First-principles data

Calculations on ordered Sr0.5Ca0.5Si2 in I-4m2, #119 with r2SCAN meta-GGA yield a formation energy per atom of -0.40 eV/atom.
With r2SCAN+rVV10, we obtain for IBrCl5 in C2, #5 a formation energy per atom of -0.21 eV/atom.
With r2SCAN meta-GGA, we obtain for Ti5Ta5Nb2 in P-1, #2 an elastic stiffness constant C44 of 46.5 GPa, an elastic stiffness constant C55 of 33.8 GPa, an elastic stiffness constant C66 of 41.3 GPa, an elastic stiffness constant C14 of 4.6 GPa, an elastic stiffness constant C15 of -4.1 GPa and an elastic stiffness constant C16 of 2.9 GPa.
Calculations on Cr2NiRh6 in C2/m, #12 with r2SCAN meta-GGA yield a worst-axis resistivity scaling figure of merit ρ_0 × λ of 9.35 ×10⁻¹⁶ Ω m² and a transport spin polarisation of 57 %.